First-principles data

monoclinic Ba5BiPO2 (Cm) by SevenNet-0+D3(BJ) (machine-learned potential) (remark: without LO-TO splitting) => highest phonon wavenumber at q = 0 (without LO–TO splitting) 272 cm^-1
tetragonal Hf2RhHg3 (P4mm) by PET-MAD-S 1.6 (machine-learned potential) (remark: without LO-TO splitting) => highest phonon wavenumber at q = 0 (without LO–TO splitting) 172 cm^-1
4H-Ge by GGA-PBEsol (remark: without LO-TO splitting) => highest phonon wavenumber at q = 0 (without LO–TO splitting) 287 cm^-1 [measured: Ge (diamond type, Fd-3m): highest zone-centre phonon 301 cm⁻¹ (Raman scattering)]
tetragonal Mg2SnSiN4 (I-4), under uniaxial strain of +1% in the [001] direction by GGA-PBEsol (remark: without LO-TO splitting) => highest phonon wavenumber at q = 0 (without LO–TO splitting) 766 cm^-1
HgAs2 (Pna21) by GGA-PBEsol (remark: without LO-TO splitting) => highest phonon wavenumber at q = 0 (without LO–TO splitting) 258 cm^-1
tetragonal AgCu2PSe4 (P-42m) by MACE-MPA-0 (machine-learned potential) (remark: without LO-TO splitting) => highest phonon wavenumber at q = 0 (without LO–TO splitting) 368 cm^-1
tetragonal Ga8N7Sb (I-42m) by PET-OMat-S (machine-learned potential) (remark: without LO-TO splitting) => highest phonon wavenumber at q = 0 (without LO–TO splitting) 589 cm^-1
CsPdO6Br (P312) by SevenNet-l3i5 (machine-learned potential) (remark: without LO-TO splitting) => highest phonon wavenumber at q = 0 (without LO–TO splitting) 631 cm^-1
orthorhombic MoIr2Co (Amm2) by GGA-PBEsol (remark: without LO-TO splitting) => highest phonon wavenumber at q = 0 (without LO–TO splitting) 239 cm^-1
tetragonal Bi2AsSeCl (I-4m2) by DFT-LDA (remark: without LO-TO splitting) => highest phonon wavenumber at q = 0 (without LO–TO splitting) 221 cm^-1
CaAg6Ga2 (P4/mmm) by MACE-MPA-0 (machine-learned potential) (remark: doubtful: it relaxed to a cell whose proportions differ from the given one's by over 8%; without LO-TO splitting) => highest phonon wavenumber at q = 0 (without LO–TO splitting) 185 cm^-1
monoclinic TiNb4 (C2/m) by HSE (remark: without LO-TO splitting) => highest phonon wavenumber at q = 0 (without LO–TO splitting) 192 cm^-1